[r2SCAN] V6Mo5Fe [Immm, #71]: magnetic moment = 0.04 μB per atom
[r2SCAN] Y2CrPt9 [P4/mmm, #123]: magnetic moment = 0.00 μB per atom